DFT results

Formula, System, Functional, Remark, "E_th (thermochemical, 0 K) [eV]"
gas-phase dissociative ionization e⁻ + SbH2(NHMe) → SbH(NHMe) + H⁺ + 2 e⁻, -, r²SCAN-D4//ωB97X-D3(BJ), not checked against measurements, 16.20
the gas-phase dissociative ionization e⁻ + BFI → BF + I⁺ + 2 e⁻, -, B2GP-PLYP-D3(BJ)//ωB97X-D3(BJ), not checked against measurements, 11.59
dissociative electron capture by gaseous InHBr to give InH + Br⁻, -, ωB97M-V//ωB97X-D3(BJ), not checked against measurements, -1.09
the gas-phase dissociative electron attachment e⁻ + GaH2(NiPr2) → GaH(NiPr2) + H⁻, -, PBE0-D3(BJ)//ωB97X-D3(BJ), not checked against measurements, 2.73
gas-phase dissociative electron attachment e⁻ + Ru(OMe) → Ru + OCH3⁻, -, PBE0-D3(BJ)//ωB97X-D3(BJ), not checked against measurements; an atom's spin-orbit lowering may be too small, 1.26
electron-impact ion-pair formation from gas-phase MnI(CO) giving Mn(CO)⁺ and I⁻, -, B2GP-PLYP-D3(BJ)//ωB97X-D3(BJ), not checked against measurements; spin-contaminated, 6.41
the gas-phase dissociative ionization e⁻ + MnO → Mn + O⁺ + 2 e⁻, -, B2GP-PLYP-D3(BJ)//ωB97X-D3(BJ), not checked against measurements, 16.87
the gas-phase dissociative electron attachment e⁻ + IrCp(CO) → Ir(CO)⁻ + Cp, -, r²SCAN-D4//ωB97X-D3(BJ), not checked against measurements; a ground state's spin is unsure, 1.94
the gas-phase dissociative electron attachment e⁻ + SnMe3(OH) → SnMe2(OH)⁻ + CH3, -, CCSD(T)//ωB97X-D3(BJ), not checked against measurements, 1.04
the gas-phase dissociative electron attachment e⁻ + GeCl2(NHMe2) → GeCl(NHMe2) + Cl⁻, -, B2GP-PLYP-D3(BJ)//ωB97X-D3(BJ), not checked against measurements, 0.64
gas-phase dissociative electron attachment e⁻ + GaMePh → GaPh + CH3⁻, -, B2GP-PLYP-D3(BJ)//ωB97X-D3(BJ), not checked against measurements, 1.41
gas-phase dissociative ionization e⁻ + Sn(OH)(OiPr) → Sn(OH) + OiPr⁺ (rearranged) + 2 e⁻, -, CCSD(T)//ωB97X-D3(BJ), not checked against measurements, 9.38
OH⁻ + MgCl fragmentation channel in DEA to gaseous MgCl(OH), -, ωB97M-V//ωB97X-D3(BJ), not checked against measurements, 2.95
gas-phase ion-pair formation e⁻ + Hf(MeCp)(NMe2)3 → Hf(MeCp)(NMe2)2⁺ + NMe2⁻ + e⁻, -, PBE0-D3(BJ)//ωB97X-D3(BJ), not checked against measurements, 8.49
the gas-phase dissociative electron attachment e⁻ + LaMe2(OH) → LaMe2⁻ + OH, -, ωB97M-V//ωB97X-D3(BJ), not checked against measurements, 4.59
gas-phase dissociative ionization e⁻ + EtNH2 → C2H5 + NH2⁺ + 2 e⁻, parent molecule: ethylamine, PBE0-D3(BJ)//ωB97X-D3(BJ), -, 14.58
gas-phase dissociative ionization e⁻ + CH2NMe2 → NMe2⁺ + CH2 + 2 e⁻, parent molecule: dimethylaminomethyl radical, ωB97M-V//ωB97X-D3(BJ), "not checked against measurements; a ground state's spin is unsure; the ion is taken intact, though it has a lower isomer", 12.95
gas-phase dissociative ionization e⁻ + Ni(dmap) → Ni⁺ + dmap + 2 e⁻, dmap: 1-dimethylamino-2-propoxo, ωB97M-V//ωB97X-D3(BJ), not checked against measurements; the double hybrid and the other functionals disagree, 11.25
gas-phase dissociative electron attachment e⁻ + SnCl2(NEtMe) → SnCl(NEtMe)⁻ + Cl, -, r²SCAN-D4//ωB97X-D3(BJ), not checked against measurements, 1.54
the gas-phase dissociative ionization e⁻ + InH2(NEtMe) → InH2 + NEtMe⁺ (rearranged) + 2 e⁻, -, PBE0-D3(BJ)//ωB97X-D3(BJ), not checked against measurements, 7.81
electron-impact ion-pair formation from gas-phase RuF₆ giving RuF₅⁺ and F⁻, -, r²SCAN-D4//ωB97X-D3(BJ), not checked against measurements, 10.83
the gas-phase dissociative ionization e⁻ + SiCl(NH2)3 → Si(NH2)3⁺ + Cl + 2 e⁻, -, ωB97M-V//ωB97X-D3(BJ), not checked against measurements, 10.43
gas-phase electron-impact dissociative ionization e + SnF₄(NH₃) → SnF₃(NH₃)⁺ + F + 2e, -, PBE0-D3(BJ)//ωB97X-D3(BJ), not checked against measurements, 12.39
the gas-phase dissociative ionization e⁻ + SiH2(SiMe3) → SiH2 + SiMe3⁺ + 2 e⁻, -, B2GP-PLYP-D3(BJ)//ωB97X-D3(BJ), not checked against measurements, 8.76
gas-phase dissociative electron attachment e⁻ + TaF5(NCMe) → TaF4(NCMe)⁻ + F, NCMe: acetonitrile, r²SCAN-D4//ωB97X-D3(BJ), not checked against measurements, 4.26
the gas-phase dissociative ionization e⁻ + CuCl(OH) → Cu(OH) + Cl⁺ + 2 e⁻, -, CCSD(T)//ωB97X-D3(BJ), not checked against measurements, 15.88
reaction BH₃(CO)(g) + e⁻ → BH₂(CO)⁻(g) + H(g), -, r²SCAN-D4//ωB97X-D3(BJ), not checked against measurements, 2.12
the gas-phase dissociative ionization e⁻ + Fe(CO)3(PH3) → Fe(CO)3 + PH3⁺ + 2 e⁻, -, r²SCAN-D4//ωB97X-D3(BJ), not checked against measurements; a ground state's spin is unsure, 11.00
gas-phase ion-pair formation e⁻ + RuMe(CO) → Ru(CO)⁺ + CH3⁻ + e⁻, -, CCSD(T)//ωB97X-D3(BJ), not checked against measurements; some of this molecule's thresholds have a large triples correction, 9.86
gas-phase ion-pair formation e⁻ + NbF4(NHMe) → NbF3(NHMe)⁺ + F⁻ + e⁻, -, PBE0-D3(BJ)//ωB97X-D3(BJ), not checked against measurements, 9.13
reaction SeCl₃(g) + e⁻ → SeCl₂⁻(g) + Cl(g), -, PBE0-D3(BJ)//ωB97X-D3(BJ), not checked against measurements, -1.18
gas-phase ion-pair formation e⁻ + AlCl2(StBu) → AlCl2⁻ + StBu⁺ (rearranged) + e⁻, -, B2GP-PLYP-D3(BJ)//ωB97X-D3(BJ), not checked against measurements, 7.93